Computed values

We ran r2SCAN meta-GGA on Hf$_3$GdH$_8$ (space group No. 221) and found that its ρ is 10.33 g/cm³, its formation energy with respect to competing phases is 22 meV/atom, its E$_{coh}$ per atom is 4.05 eV per atom and its electronic DOS g(E$_F$) is 0.25 per eV per atom. When δ-V$_2$O$_5$ is calculated with PBE+U, the ρ is 4.06 g/cm³. In the lab, V2O5 (rhombic, Pmmn) shows a density of 3.357 g/cm³ (291 K). We ran DFT (PBE) on LiNaSb$_2$O$_4$ (space group No. 7) and found that its ρ is 3.67 g/cm³, its formation energy with respect to competing phases is 26 meV/atom and its E$_{coh}$ per atom is 4.09 eV per atom. We ran r²SCAN+U+rVV10 on Ni$_2$GeCl$_6$ (space group No. 58) and found that its ρ is 3.55 g/cm³ and its formation energy with respect to competing phases is 95 meV/atom. We ran r2SCAN meta-GGA on YBa$_2$HO$_3$ (space group No. 129) and found that its ρ is 5.17 g/cm³, its formation energy with respect to competing phases is -11 meV/atom and its E$_{coh}$ per atom is 5.45 eV per atom. We ran r²SCAN+rVV10 on SnCa$_3$N (space group No. 221) and found that its ρ is 3.64 g/cm³, its E$_{coh}$ per atom is 3.97 eV per atom and its electronic DOS g(E$_F$) is 0.60 per eV per atom. We ran r2SCAN meta-GGA on Ga$_2$Na$_2$As$_2$O (space group No. 187) and found that its ρ is 4.23 g/cm³, its formation energy with respect to competing phases is 13 meV/atom and its E$_{coh}$ per atom is 3.29 eV per atom. When TaMg$_2$O$_3$F$_3$ (space group No. 8) is calculated with r2SCAN meta-GGA, the ρ is 5.19 g/cm³ and the E$_{coh}$ per atom is 5.92 eV per atom. We ran r2SCAN meta-GGA on Rb2Fe5O9 (space group P-3m1) and found that its ρ is 4.61 g/cm³, its formation energy with respect to competing phases is 27 meV/atom, its E$_{coh}$ per atom is 4.83 eV per atom and its electronic DOS g(E$_F$) is 0.22 per eV per atom. We ran r2SCAN meta-GGA on monoclinic TaLaO$_4$ (space group No. 14) and found that its ρ is 7.77 g/cm³, its formation energy with respect to competing phases is -54 meV/atom and its E$_{coh}$ per atom is 7.40 eV per atom. When MnO(SeO3) (space group C2/m) is calculated with r²SCAN+rVV10, the ρ is 5.03 g/cm³ and the E$_{coh}$ per atom is 4.24 eV per atom. In the lab, MnO(SeO3) (α, NiSO4 type, Cmcm) shows a density of 4.175 g/cm³ (X-ray density). We ran DFT (PBE) on RuZrGe (space group No. 46) and found that its ρ is 8.77 g/cm³, its formation energy with respect to competing phases is -119 meV/atom, its E$_{coh}$ per atom is 6.35 eV per atom and its electronic DOS g(E$_F$) is 0.40 per eV per atom. When ZrScLiO$_4$ (space group No. 4) is calculated with r2SCAN meta-GGA, the ρ is 4.12 g/cm³, the formation energy with respect to competing phases is 39 meV/atom and the E$_{coh}$ per atom is 6.66 eV per atom. When Sb$_3$C$_{16}$F$_9$ (space group No. 143) is calculated with r²SCAN+rVV10, the ρ is 3.23 g/cm³, the formation energy with respect to competing phases is 90 meV/atom and the E$_{coh}$ per atom is 5.98 eV per atom. We ran r²SCAN+U on CoCuF$_6$ (space group No. 13) and found that its ρ is 4.27 g/cm³. When Na2AgCd2O2F3 (space group P4/nmm) is calculated with r2SCAN meta-GGA, the ρ is 5.87 g/cm³, the formation energy with respect to competing phases is 77 meV/atom and the E$_{coh}$ per atom is 3.43 eV per atom. We ran r²SCAN+rVV10 on Pu$_3$RaRb$_4$O$_{12}$ (space group No. 8) and found that its ρ is 6.55 g/cm³, its formation energy with respect to competing phases is 50 meV/atom and its E$_{coh}$ per atom is 5.12 eV per atom. We ran DFT (PBE) on Zr$_6$B$_2$S$_7$ (space group No. 162) and found that its ρ is 3.97 g/cm³, its formation energy with respect to competing phases is 235 meV/atom, its E$_{coh}$ per atom is 6.03 eV per atom and its electronic DOS g(E$_F$) is 0.20 per eV per atom. We ran DFT (PBE) on AlCo$_3$Ce$_2$ (space group No. 166) and found that its ρ is 8.39 g/cm³, its formation energy with respect to competing phases is 51 meV/atom, its E$_{coh}$ per atom is 4.87 eV per atom and its electronic DOS g(E$_F$) is 1.31 per eV per atom. When BaFe4O7 (space group P63/m) is calculated with r²SCAN+U, the ρ is 4.91 g/cm³ and the formation energy with respect to competing phases is -15 meV/atom. When cubic Rb$_2$Te is calculated with r2SCAN meta-GGA, the ρ is 3.17 g/cm³, the formation energy with respect to competing phases is -168 meV/atom and the E$_{coh}$ per atom is 2.46 eV per atom. In experiments on Rb2Te (phase not stated), the density is 3.62 g/cm³ (pycnometric). When CrO$_3$ (space group No. 40) is calculated with r²SCAN+U, the ρ is 2.82 g/cm³ and the formation energy with respect to competing phases is 70 meV/atom. As measured, CrO3 (Ama2) has a density of 2.8 g/cm³. When Pd$_2$RhEu$_2$Si$_3$ (space group No. 38) is calculated with r2SCAN meta-GGA, the ρ is 7.77 g/cm³, the formation energy with respect to competing phases is 22 meV/atom, the E$_{coh}$ per atom is 4.90 eV per atom and the electronic DOS g(E$_F$) is 0.84 per eV per atom. We ran r²SCAN+rVV10 on LuOF (space group R-3m) and found that its ρ is 9.49 g/cm³, its formation energy with respect to competing phases is 7 meV/atom and its E$_{coh}$ per atom is 6.97 eV per atom. We ran r2SCAN meta-GGA on NiRbO (space group No. 63) and found that its ρ is 3.92 g/cm³ and its E$_{coh}$ per atom is 3.77 eV per atom. When SnFeAg$_2$S$_4$ (space group No. 6) is calculated with r²SCAN+rVV10, the ρ is 4.90 g/cm³, the formation energy with respect to competing phases is 80 meV/atom and the E$_{coh}$ per atom is 3.71 eV per atom. In the lab, SnFeAg2S4 (hocartite, I-42m) shows a density of 4.77 g/cm³ (calculated for ideal formula, X-ray cell). When AgS (space group P-3m1) is calculated with r²SCAN+D4, the ρ is 5.68 g/cm³ and the electronic DOS g(E$_F$) is 0.266 per eV per atom. When NiCaCs$_2$Br$_6$ (space group No. 187) is calculated with r2SCAN meta-GGA, the ρ is 4.06 g/cm³, the formation energy with respect to competing phases is 17 meV/atom and the E$_{coh}$ per atom is 3.36 eV per atom. We ran r²SCAN+rVV10 on LiAg2PS4 (space group I222) and found that its ρ is 4.04 g/cm³, its formation energy with respect to competing phases is 21 meV/atom and its E$_{coh}$ per atom is 3.48 eV per atom. We ran r²SCAN+rVV10 on rock-salt SrO (space group Fm-3m) and found that its ρ is 5.07 g/cm³, its formation energy with respect to competing phases is -847 meV/atom and its E$_{coh}$ per atom is 5.44 eV per atom. In experiments on it, the density is 5.009 g/cm³ (rock salt, polycrystal) and the cohesive energy is 240 kcal/mol. When SnZr$_2$BaS$_6$ (space group No. 31) is calculated with r2SCAN meta-GGA, the ρ is 4.33 g/cm³, the formation energy with respect to competing phases is 40 meV/atom and the E$_{coh}$ per atom is 5.11 eV per atom. When KBaCrF6 (space group F-43m) is calculated with r²SCAN+U, the ρ is 4.25 g/cm³.